First-principles data

A (010) slab of C2 Ca2 Ni1 (space group P-3m1) (8.9 Å film) was studied in DFT (r2SCAN), where its surface energy σ equals 0.72 J m⁻². A (110) slab of Au1 Cu1 Pt4 (space group P4/mmm) (5.9 Å film) was studied in r²SCAN+SOC, where its surface energy σ equals 1.92 J m⁻². A (10-10) slab of C2 N1 Ta1 Ti2 (space group P-3m1) (10.6 Å film) was studied in WC (remark: doubtful: it includes the strain energy of another functional's geometry), where its surface energy σ equals 3.84 J m⁻². A (010) slab of Ag1 In2 Ni1 (space group Imm2) (6.5 Å film) was studied in DFT (PBEsol) (remark: doubtful: the cell's symmetry or starting geometry may have kept it from a lower structure), where its surface energy σ equals 1.02 J m⁻². A (001) slab of Co1 Pd2 (space group C2/m) (17.8 Å film) was studied in HSE03 (remark: doubtful: it includes the strain energy of another functional's geometry), where its surface energy σ equals 1.00 J m⁻². The (100) surface of LaPtGa3 (space group I4mm) (6.5 Å film) was studied in hybrid DFT (HSE06) (remark: doubtful: it includes the strain energy of another functional's geometry), where its surface energy σ equals 1.25 J m⁻². Within BEEF-vdW, a (10-10) slab of Ge1 Sb2 Zr6 (space group P-62m) (19.5 Å film) (remark: doubtful: it includes the strain energy of another functional's geometry) is found to have a surface energy σ of 1.55 J m⁻². The (001) surface of K2Na2ThO4 (space group C2/m) (14.2 Å film) was studied in rMS-RPBEl (remark: doubtful: it includes the strain energy of another functional's geometry), where its surface energy σ equals 0.23 J m⁻². A (110) slab of Ag1 La5 Zn4 (space group P4/mmm) (10.5 Å film) was studied in hybrid DFT (HSE06) (remark: doubtful: it includes the strain energy of another functional's geometry), where its surface energy σ equals 0.81 J m⁻². The (001) surface of ZrIr (space group Cmcm) (6.5 Å film) was studied in hybrid DFT (HSE06) (remark: doubtful: it includes the strain energy of another functional's geometry), where its surface energy σ equals 2.26 J m⁻². A (10-10) slab of Ba2 F6 Mg1 (space group P-3m1) (9.9 Å film) was studied in DFT (PBEsol), where its surface energy σ equals 0.62 J m⁻². Within hybrid DFT (HSE06), a (100) slab of In1 Rh4 Sn6 (space group I-42m) (10.3 Å film) (remark: doubtful: it includes the strain energy of another functional's geometry) is found to have a surface energy σ of 1.33 J m⁻². Within HSE12s, a (001) slab of I3 Tl1 (space group Pnma) (9.6 Å film) (remark: doubtful: it includes the strain energy of another functional's geometry) is found to have a surface energy σ of 0.03 J m⁻². The (100) surface of HfRu2Si2 (space group I4/mmm) (6.1 Å film) was studied in WC (remark: doubtful: it includes the strain energy of another functional's geometry), where its surface energy σ equals 2.63 J m⁻². Within HSEsol, a (11-20) slab of Ag1 Te6 Ti3 (space group R-3) (9.8 Å film) (remark: doubtful: it includes the strain energy of another functional's geometry) is found to have a surface energy σ of 0.45 J m⁻². Within GAM, the (001) surface of Nb (space group Cccm) (21.6 Å film) (remark: doubtful: it includes the strain energy of another functional's geometry) is found to have a surface energy σ of 2.46 J m⁻². Measurements on Nb (Im-3m) find a mean surface energy of 2.1 J/m² (high temperature, near melting point). The (010) surface of AcHO2 (space group P21/m) (12.2 Å film) was studied in DFT (r2SCAN), where its surface energy σ equals 0.76 J m⁻². A (10-10) slab of Rh2 Ta3 V3 (space group R32) (8.0 Å film) was studied in DFT (PBEsol), where its surface energy σ equals 3.06 J m⁻². A (100) slab of Mo4 Ta2 Ti1 W2 (space group C2/m) (19.2 Å film) was studied in BEEF-vdW (remark: doubtful: it includes the strain energy of another functional's geometry), where its surface energy σ equals 3.24 J m⁻². Within DFT (PBEsol), a (11-20) slab of Ir1 K1 S2 (space group R-3m) (7.4 Å film) is found to have a surface energy σ of 0.96 J m⁻². Within HSEsol, the (110) surface of Y3ScAl4 (space group P4/mmm) (12.4 Å film) (remark: doubtful: it includes the strain energy of another functional's geometry) is found to have a surface energy σ of 1.30 J m⁻². A (110) slab of Cu1 Sc1 Sr1 Te3 (space group Cmcm) (4.0 Å film) was studied in GAM (remark: doubtful: it includes the strain energy of another functional's geometry), where its surface energy σ equals 0.35 J m⁻². Within vdW-DF-cx, the (010) surface of Sc6Te2Se (space group C2/m) (7.6 Å film) (remark: doubtful: it includes the strain energy of another functional's geometry) is found to have a surface energy σ of 1.36 J m⁻². The (010) surface of InAuNiSn (space group C2/m) (4.1 Å film) was studied in DFT (PBEsol), where its surface energy σ equals 1.02 J m⁻².